{"formula": "SnPbCa₂O₆", "case": "(010) thin film, around 12 Å in thickness, indices relative to the ordered structure's axes, outermost O exchanged for Se", "xc": "DFT (r2SCAN)", "CBM depth below vacuum [eV]": 5.5}
{"formula": "SnPb₄Se₂Te₃", "sg": "I4mm", "case": "(100) surface plane, 6.7-Å-thick slab", "xc": "HSEsol", "CBM depth below vacuum [eV]": 4.0}
{"formula": "ordered Ba₀.₅Ca₀.₅AuAs", "sg": "P3̄m1", "case": "(112̄0) surface plane, 4.5-Å-thick slab", "xc": "optB88-vdW", "CBM depth below vacuum [eV]": 3.2}
{"formula": "YSbS₃", "sg": "P2₁/m", "case": "(010) surface plane, 10.1-Å-thick slab", "xc": "vdW-DF3-opt1", "CBM depth below vacuum [eV]": 3.7}
{"formula": "AsSe2", "case": "neutral As vacancy in a sheet, 30-atom cell", "xc": "HISS", "remark": "doubtful: the k-mesh, or the interpolation on it, may be too coarse", "CBM depth below vacuum [eV]": 5.5}
{"formula": "CsAgBr2", "case": "(100) film, about 10 Å thick", "xc": "HSEsol", "CBM depth below vacuum [eV]": 2.8}
{"formula": "MnK₂H₆", "sg": "Fm3̄m", "case": "(110) surface plane, 8.6-Å-thick slab", "xc": "DFT (PBEsol)", "CBM depth below vacuum [eV]": 3.7}
{"formula": "Li2CaAg2P2", "sg": "R-3m", "case": "(10-11) surface, 3.6 Å film", "xc": "MS-B86bl", "CBM depth below vacuum [eV]": 2.7}
{"formula": "K₄OBr₂", "sg": "I4/mmm", "case": "(100) surface plane, 10.2-Å-thick slab", "xc": "hybrid DFT (HSE06)", "CBM depth below vacuum [eV]": 1.3}
{"formula": "LaYP2", "sg": "R-3m", "case": "(10-10) surface, 10.6 Å film", "xc": "vdW-DF-C09", "CBM depth below vacuum [eV]": 3.2}
{"formula": "Al₄NP₃", "sg": "R3m", "case": "(112̄0) surface plane, 7.4-Å-thick slab", "xc": "hybrid DFT (HSE06)", "CBM depth below vacuum [eV]": 3.9}
{"formula": "ordered In₀.₂Al₀.₈P₀.₄As₀.₆", "sg": "Cm", "case": "(010) surface plane, 8.0-Å-thick slab", "xc": "r²SCAN+D3(BJ)", "CBM depth below vacuum [eV]": 4.1}
{"formula": "ZnKP", "case": "(112̄0) thin film, about 8 Å thick, with rubidium in place of the outermost potassium", "xc": "DFT (PBEsol)", "CBM depth below vacuum [eV]": 2.1}
{"formula": "RbCsTe₃", "sg": "Cmc2₁", "case": "(110) surface plane, 6.8-Å-thick slab", "xc": "DFT (LDA)", "CBM depth below vacuum [eV]": 3.0}
{"formula": "HgCaO₂", "sg": "P6₃/mmc", "case": "(112̄0) surface plane, 8.9-Å-thick slab", "xc": "DFT (r2SCAN)", "CBM depth below vacuum [eV]": 2.3}
{"formula": "ordered Rb₀.₅K₂.₅As", "sg": "P3m1", "case": "(112̄0) surface plane, 14.4-Å-thick slab", "xc": "HSEsol", "CBM depth below vacuum [eV]": 2.1}
{"formula": "TiCl₂", "sg": "Fmm2", "case": "two-dimensional crystal, 1-layer slab", "xc": "DFT (LDA)", "CBM depth below vacuum [eV]": 3.5}
{"formula": "Mg2Cd3S5", "sg": "R-3m", "case": "(11-20) surface, 7.5 Å film", "xc": "PBEsol+D3(BJ)", "CBM depth below vacuum [eV]": 4.4}
{"formula": "ordered Rb₀.₅K₀.₅Au", "sg": "Amm2", "case": "(110) surface plane, 10.0-Å-thick slab", "xc": "DFT (PBEsol)", "CBM depth below vacuum [eV]": 2.7}
{"formula": "Sb3AsS6", "sg": "P21/m", "case": "sheet, 1 layer", "xc": "HSE06+D3(BJ)", "CBM depth below vacuum [eV]": 4.3}
{"formula": "Bi₂SSe₂", "sg": "Pnma", "case": "(010) surface plane, 6.1-Å-thick slab", "xc": "DFT (PBEsol)", "CBM depth below vacuum [eV]": 3.8}
{"formula": "pyrite-type MgTe₂", "sg": "Pa3̄", "case": "(110) surface plane, 12.4-Å-thick slab", "xc": "DFT (LDA)", "CBM depth below vacuum [eV]": 4.1}
{"formula": "Ga4TeSeS2", "case": "sheet", "xc": "DFT (r2SCAN)", "remark": "doubtful", "CBM depth below vacuum [eV]": 3.9}
{"formula": "KBrF₆", "sg": "R3̄m", "case": "(112̄0) surface plane, 7.7-Å-thick slab", "xc": "DFT (PBEsol)", "CBM depth below vacuum [eV]": 4.6}
{"formula": "SnCdPb₂Te₄", "sg": "R3m", "case": "(112̄0) surface plane, 6.7-Å-thick slab", "xc": "hybrid DFT (HSE06)", "CBM depth below vacuum [eV]": 4.2}
{"formula": "Al₂BaS₄", "sg": "I422", "case": "(100) surface plane, 7.7-Å-thick slab", "xc": "hybrid DFT (HSE06)", "CBM depth below vacuum [eV]": 2.5}
{"formula": "GaInNSb", "sg": "Pmn2₁", "case": "(100) surface plane, 11.5-Å-thick slab", "xc": "r²SCAN+SOC", "CBM depth below vacuum [eV]": 4.3}
{"formula": "BaAgSbSe3", "sg": "P21/m", "case": "(010) surface, 8.5 Å film", "xc": "DFT (PBEsol)", "CBM depth below vacuum [eV]": 3.3}
{"formula": "FeF₂", "case": "(001) thin film, about 10 Å thick, with hydrogen in place of the outermost fluorine", "xc": "DFT (r2SCAN)", "remark": "doubtful: the result may owe much to the strain of another method's geometry", "CBM depth below vacuum [eV]": 4.0}
{"formula": "BiHgBaNa", "sg": "F4̄3m", "case": "(110) surface plane, 14.1-Å-thick slab", "xc": "HISS+SOC", "CBM depth below vacuum [eV]": 2.9}
{"formula": "ZnTe", "sg": "P6₄22", "case": "(112̄0) surface plane, 11.4-Å-thick slab", "xc": "hybrid DFT (HSE06)", "CBM depth below vacuum [eV]": 4.1, "measured": "ZnTe (cubic, F-43m): electron affinity 3.53 eV (298 K)"}
{"formula": "VFrTe₂", "sg": "C2/c", "case": "(001) surface plane, 8.5-Å-thick slab", "xc": "hybrid DFT (HSE06)", "CBM depth below vacuum [eV]": 3.7}